{"formula": "Mg4ZrN4", "sg": "P-43m, #215", "xc": "PBEsol", "remark": "doubtful: it includes the strain energy of another functional's geometry", "formation energy [eV/atom]": -0.81}
{"formula": "Cd3HgS3Se", "sg": "P3m1, #156", "xc": "PET-MAD-S 1.6 (machine-learned potential)", "formation energy [eV/atom]": -0.66}
{"formula": "NbSnS3Se", "sg": "P3m1", "xc": "LDA", "formation energy [eV/atom]": -0.86}
{"formula": "TiNbAl2", "sg": "Pmmm, #47", "xc": "PBEsol", "formation energy [eV/atom]": -0.36}
{"formula": "BaIn2", "sg": "P4/nmm, #129", "xc": "r2SCAN", "formation energy [eV/atom]": -0.60}
{"formula": "LiScO2", "sg": "I41/amd, #141", "xc": "vdW-DF", "formation energy [eV/atom]": -3.26}
{"formula": "c-BN", "xc": "LDA", "formation energy [eV/atom]": -1.57, "expt.": "formation enthalpy -266.1 kJ/mol (cubic (c-BN), 298 K)"}
{"formula": "LaSc2LuO6", "sg": "R32, #155", "xc": "MACE-MPA-0 (machine-learned potential)", "formation energy [eV/atom]": -3.62}
{"formula": "LuYAl2O6", "sg": "R32", "xc": "r2SCAN", "remark": "doubtful: it includes the strain energy of another functional's geometry", "formation energy [eV/atom]": -3.56}
{"formula": "Nb3ZrN4", "sg": "C2/m, #12", "xc": "LDA", "formation energy [eV/atom]": -1.83}
{"formula": "RbNaBi2O4", "sg": "C2, #5", "xc": "PBE+D4", "remark": "doubtful: it relaxed to a cell whose proportions differ from the given one's by over 8%", "formation energy [eV/atom]": -1.30}
{"formula": "Hf2Si6C5Ge3", "sg": "P3m1, #156", "xc": "LDA", "remark": "doubtful: it includes the strain energy of another functional's geometry", "formation energy [eV/atom]": 0.04}
{"formula": "In6Se5S", "sg": "Cm, #8", "xc": "rev-vdW-DF2", "formation energy [eV/atom]": -0.50}
{"formula": "AuO2", "sg": "P42/mnm, #136", "xc": "LDA", "formation energy [eV/atom]": -0.05}
{"formula": "Cs2SnF6", "sg": "Fm-3m, #225", "xc": "r2SCAN", "formation energy [eV/atom]": -3.00}
{"formula": "EuGe2-type CaSi2", "sg": "P-3m1", "xc": "PBEsol", "formation energy [eV/atom]": -0.40, "expt.": "CaSi2 (C12, R-3m): formation enthalpy -151 kJ/mol (298 K)"}